Calculated properties

According to HSE06 on r²SCAN+rVV10 geometries, Ti-substituted Pca2₁ HfO2, 12.5% of cation sites (-2% biaxially strained (001) film, disorder represented by a single Hf28Ti4O64 SQS, concerted polarization flip via Pbcm as the oxygens pass between cations from one side of their plane to the other) (remark: not checked against measurements) has a switching barrier E_b of 135.8 meV per formula unit.
According to DFT (LDA), polar o-HfO2 co-doped on the cation sublattice with Y (6.25%) and Ta (6.25%) ((001) film, in-plane biaxial strain 0%, a single quasi-random Hf28Y2Ta2O64 configuration, best (lowest) unconstrained path found for reversing P in 32 f.u.) (remark: not checked against measurements) has a switching barrier E_b of 36.9 meV per formula unit.
At the HSE06 on r²SCAN+rVV10 geometries level, vacancy-compensated Ga-doped Pca2₁ ZrO2, Ga on 6.25% of cation sites and vacancies on 1.56% of O sites (biaxially strained (0%) (111) film, single Zr30Ga2O63 SQS, coherent polarization reversal by exchange of the polar and nonpolar spacer layers) (remark: not checked against measurements) shows a switching barrier E_b of 26.0 meV per formula unit.
According to DFT-PBEsol, polar o-ZrO2 co-doped on the cation sublattice with Y (12.5%) and W (6.25%) (stress-free, one Zr26Y4W2O64 SQS, homogeneous ferroelectric reversal, oxygen shifting across the cation planes via the Pbcm phase) (remark: not checked against measurements) has a switching barrier E_b of 156.4 meV per formula unit, a ΔE between final and initial polarization states, E_final − E_initial, with dopants kept on their original sites of 1.7 meV per formula unit and a ½ΔP on switching, c-axis component of 69.7 μC/cm2.
At the DFT (LDA) level, strontium- and silicon-codoped wurtzite GaN, with 8.33% and 8.33% of cation sites occupied, respectively (zero pressure, single Ga40Sr4Si4N48 SQS realization, lowest switching path found with all atoms free to move independently, 48 f.u.) (remark: not checked against measurements) shows a switching barrier E_b of 91.5 meV per formula unit.
According to DFT-r2SCAN, polar o-HfO2 co-doped on the cation sublattice with Sr (3.12%) and Nb (6.25%) (stress-free, one Hf29Nb2SrO64 SQS, homogeneous ferroelectric reversal, oxygen shifting across the cation planes via the Pbcm phase) (remark: not checked against measurements) has a switching barrier E_b of 165.7 meV per formula unit, a ΔE between final and initial polarization states, E_final − E_initial, with dopants kept on their original sites of -1.4 meV per formula unit and a ½ΔP on switching, c-axis component of 69.1 μC/cm2.
According to HSE06 on r²SCAN+rVV10 geometries, polar o-Hf0.5Zr0.5O2 co-doped on the cation sublattice with Ba (3.12%) and W (3.12%) (stress-free, one Hf15Zr15BaWO64 SQS, homogeneous ferroelectric reversal, oxygen shifting across the cation planes via the Pbcm phase) (remark: not checked against measurements) has a switching barrier E_b of 163.7 meV per formula unit.
According to HSE06 on r²SCAN+rVV10 geometries, vacancy-compensated La-doped Pca2₁ HfO2, La on 6.25% of cation sites and vacancies on 1.56% of O sites (biaxially strained (-2%) (001) film, single Hf30La2O63 SQS, coherent polarization reversal by exchange of the polar and nonpolar spacer layers) (remark: not checked against measurements) has a switching barrier E_b of 71.7 meV per formula unit.
At the DFT-PBEsol level, polar orthorhombic (Pca21) ZrO2 with Ba on 6.25% of the cation sites and Ta on 12.5% of the cation sites (stress-free, one quasi-random Zr26Ta4Ba2O64 cell, uniform polarization reversal with oxygen crossing the cation planes, through Pbcm) (remark: not checked against measurements) shows a switching barrier E_b of 83.0 meV per formula unit, a ΔE between final and initial polarization states, E_final − E_initial, with dopants kept on their original sites of 2.3 meV per formula unit and a ½ΔP on switching, c-axis component of 64.1 μC/cm2.
According to r²SCAN+rVV10, polar orthorhombic (Pca21) HfO2 with La on 6.25% of the cation sites and Nb on 6.25% of the cation sites ((001) film at 0% biaxial strain, one quasi-random Hf28La2Nb2O64 cell, lowest unconstrained path found for polarization reversal in 32 formula units) (remark: not checked against measurements) has a switching barrier E_b of 40.1 meV per formula unit.
At the DFT (LDA) level, O-doped wurtzite Al0.75Sc0.25N with O on 6.25% of anion sites and charge-compensating vacancies on 2.08% of cation sites ((0001) film, in-plane biaxial strain -2%, a single quasi-random Al35Sc12N45O3 configuration, best (lowest) unconstrained path found for reversing P in 48 f.u.) (remark: not checked against measurements) shows a switching barrier E_b of 76.6 meV per formula unit.
At the DFT-r2SCAN level, zinc- and hafnium-codoped wurtzite AlN, with 8.33% and 8.33% of cation sites occupied, respectively ((0001) film, in-plane biaxial strain 0%, a single quasi-random Al40Zn4Hf4N48 configuration, best (lowest) unconstrained path found for reversing P in 48 f.u.) (remark: not checked against measurements) shows a switching barrier E_b of 80.0 meV per formula unit.
According to r²SCAN+rVV10, polar o-ZrO2 co-doped on the cation sublattice with Sr (3.12%) and Nb (6.25%) (stress-free, one Zr29Nb2SrO64 SQS, homogeneous ferroelectric reversal, oxygen shifting across the cation planes via the Pbcm phase) (remark: not checked against measurements) has a switching barrier E_b of 121.3 meV per formula unit, a ΔE between final and initial polarization states, E_final − E_initial, with dopants kept on their original sites of -0.7 meV per formula unit and a ½ΔP on switching, c-axis component of 66.2 μC/cm2.
At the r²SCAN+rVV10 level, magnesium- and silicon-codoped wurtzite AlN, with 8.33% and 8.33% of cation sites occupied, respectively ((0001) film, +3% biaxial strain, Al40Mg4Si4N48 SQS cell, homogeneous polarization switching via the h-BN-like structure) (remark: not checked against measurements) shows a switching barrier E_b of 209.2 meV per formula unit, a ΔE between final and initial polarization states, E_final − E_initial, with dopants kept on their original sites of 2.3 meV per formula unit and a ½ΔP on switching, c-axis component of 121.1 μC/cm2.
At the r²SCAN+rVV10 level, polar orthorhombic (Pca21) Hf0.5Zr0.5O2 with Ba on 3.12% of the cation sites and compensating vacancies on 1.56% of the O sites ((001) film at +1% biaxial strain, one quasi-random Zr16Hf15BaO63 cell, uniform polarization reversal with the polar and spacer layers swapping roles) (remark: not checked against measurements) shows a switching barrier E_b of 39.2 meV per formula unit, a ΔE between final and initial polarization states, E_final − E_initial, with dopants kept on their original sites of 23.0 meV per formula unit and a ½ΔP on switching, c-axis component of 45.6 μC/cm2.
According to DFT-PBEsol, Ti-substituted Pca2₁ Hf0.25Zr0.75O2, 3.12% of cation sites (zero stress, single Zr24Hf7TiO64 SQS, homogeneous polarization switching via the tetragonal phase) (remark: not checked against measurements) has a switching barrier E_b of 45.2 meV per formula unit, a ΔE between final and initial polarization states, E_final − E_initial, with dopants kept on their original sites of 0.3 meV per formula unit and a ½ΔP on switching, c-axis component of 54.2 μC/cm2.
At the DFT (LDA) level, polar orthorhombic Hf0.5Zr0.5O2 (space group Pca2₁) (biaxially strained (+2%) (011) film, single Hf16Zr16O64 SQS, coherent polarization reversal by exchange of the polar and nonpolar spacer layers) (remark: not checked against measurements) shows a switching barrier E_b of 64.7 meV per formula unit and a ½ΔP on switching, c-axis component of 52.3 μC/cm2.
According to DFT (LDA), polar o-ZrO2 co-doped on the cation sublattice with Sc (3.12%) and V (3.12%) (zero pressure, single Zr30ScVO64 SQS realization, lowest switching path found with all atoms free to move independently, 32 f.u.) (remark: not checked against measurements; its saddle is one of uniform reversal) has a switching barrier E_b of 20.7 meV per formula unit.
At the DFT (LDA) level, polar orthorhombic (Pca21) HfO2 with Sc on 3.12% of the cation sites and P on 3.12% of the cation sites (stress-free, one quasi-random Hf30ScPO64 cell, uniform polarization reversal through the tetragonal structure) (remark: not checked against measurements; the tetragonal structure is distorted) shows a switching barrier E_b of 48.1 meV per formula unit, a ΔE between final and initial polarization states, E_final − E_initial, with dopants kept on their original sites of 1.2 meV per formula unit and a ½ΔP on switching, c-axis component of 51.7 μC/cm2.
According to DFT-r2SCAN, wurtzite-type Zn0.67Mg0.33O containing Ce at 4.17% of cation sites and charge-balancing cation vacancies at 4.17% of cation sites (unstressed, one Zn28Mg16Ce2O48 SQS, uniform polarity inversion across the flat-layer hexagonal state) (remark: not checked against measurements) has a switching barrier E_b of 41.0 meV per formula unit, a ΔE between final and initial polarization states, E_final − E_initial, with dopants kept on their original sites of -7.2 meV per formula unit and a ½ΔP on switching, c-axis component of 70.5 μC/cm2.
According to DFT-PBEsol, O-doped wurtzite AlN with O on 6.25% of anion sites and charge-compensating vacancies on 2.08% of cation sites ((0001) film at -3% biaxial strain, Al47N45O3 cell, uniform polarization reversal through the layered hexagonal structure) (remark: not checked against measurements) has a switching barrier E_b of 610.9 meV per formula unit and a ΔE between final and initial polarization states, E_final − E_initial, with dopants kept on their original sites of 0.0 meV per formula unit.
According to DFT (LDA), wurtzite GaN with In on 16.7% of the cation sites ((0001) film at -2% biaxial strain, one quasi-random Ga40In8N48 cell, lowest unconstrained path found for polarization reversal in 48 formula units) (remark: not checked against measurements) has a switching barrier E_b of 129.1 meV per formula unit.
According to HSE06 on r²SCAN+rVV10 geometries, polar orthorhombic ZrO2 (space group Pca2_1) with compensating V_O on 1.56% of O sites and Al on 6.25% of cation sites, the dopants filling adjacent cation planes normal to the b axis in turn (homogeneous switching, Pca2_1 → Pbcm → Pca2_1 with O crossing the cation planes, stress-free Zr30Al2O63 cell) (remark: not checked against measurements) has a switching barrier E_b of 174.1 meV per formula unit.
According to r²SCAN+rVV10, wurtzite-type AlN containing Zr at 6.25% of cation sites and charge-balancing cation vacancies at 2.08% of cation sites ((0001) film, in-plane biaxial strain +2%, a single quasi-random Al44Zr3N48 configuration, best (lowest) unconstrained path found for reversing P in 48 f.u.) (remark: not checked against measurements) has a switching barrier E_b of 65.5 meV per formula unit.
At the r²SCAN+rVV10 level, vacancy-compensated Ba-doped Pca2₁ ZrO2, Ba on 6.25% of cation sites and vacancies on 3.12% of O sites ((001) film, in-plane biaxial strain -2%, a single quasi-random Zr30Ba2O62 configuration, best (lowest) unconstrained path found for reversing P in 32 f.u.) (remark: not checked against measurements; the path passes a structure below both polar states) shows a switching barrier E_b of 10.1 meV per formula unit.
According to r²SCAN+rVV10, calcium- and tin-codoped wurtzite AlN, with 16.7% and 16.7% of cation sites occupied, respectively (unstressed, one Al32Ca8Sn8N48 SQS, uniform polarity inversion across the flat-layer hexagonal state) (remark: not checked against measurements) has a switching barrier E_b of 248.9 meV per formula unit, a ΔE between final and initial polarization states, E_final − E_initial, with dopants kept on their original sites of -14.0 meV per formula unit and a ½ΔP on switching, c-axis component of 120.1 μC/cm2.
At the HSE06 on r²SCAN+rVV10 geometries level, beryllium- and germanium-codoped wurtzite GaN, with 12.5% and 12.5% of cation sites occupied, respectively (unstressed, one Ga36Be6Ge6N48 SQS, uniform polarity inversion across the flat-layer hexagonal state) (remark: not checked against measurements) shows a switching barrier E_b of 456.1 meV per formula unit.
At the DFT-r2SCAN level, vacancy-compensated Mg-doped Pca2₁ Hf0.5Zr0.5O2, Mg on 6.25% of cation sites and vacancies on 3.12% of O sites ((111) film, in-plane biaxial strain +2%, a single quasi-random Hf15Zr15Mg2O62 configuration, best (lowest) unconstrained path found for reversing P in 32 f.u.) (remark: not checked against measurements) shows a switching barrier E_b of 12.6 meV per formula unit.
At the DFT-r2SCAN level, zinc- and hafnium-codoped wurtzite Al0.67Sc0.33N, with 8.33% and 8.33% of cation sites occupied, respectively (unstressed, one Al24Sc16Hf4Zn4N48 SQS, uniform polarity inversion across the flat-layer hexagonal state) (remark: not checked against measurements) shows a switching barrier E_b of 56.3 meV per formula unit, a ΔE between final and initial polarization states, E_final − E_initial, with dopants kept on their original sites of 7.1 meV per formula unit and a ½ΔP on switching, c-axis component of 98.3 μC/cm2.
At the DFT-PBEsol level, magnesium- and titanium-codoped wurtzite Al0.67Sc0.33N, with 4.17% and 4.17% of cation sites occupied, respectively (unstressed, one Al28Sc16Ti2Mg2N48 SQS, uniform polarity inversion across the flat-layer hexagonal state) (remark: not checked against measurements) shows a switching barrier E_b of 30.7 meV per formula unit, a ΔE between final and initial polarization states, E_final − E_initial, with dopants kept on their original sites of 7.0 meV per formula unit and a ½ΔP on switching, c-axis component of 103.8 μC/cm2.
According to r²SCAN+rVV10, magnesium- and hafnium-codoped wurtzite AlN, with 8.33% and 8.33% of cation sites occupied, respectively ((0001) film, in-plane biaxial strain +2%, a single quasi-random Al40Mg4Hf4N48 configuration, best (lowest) unconstrained path found for reversing P in 48 f.u.) (remark: not checked against measurements) has a switching barrier E_b of 71.0 meV per formula unit.
At the HSE06 on r²SCAN+rVV10 geometries level, vacancy-compensated Na-doped wurtzite ZnO (Na on 8.33% of cation sites, vacancies on 4.17% of O sites) (unstressed, one Zn44Na4O46 SQS, uniform polarity inversion across the flat-layer hexagonal state) (remark: not checked against measurements) shows a switching barrier E_b of 104.7 meV per formula unit.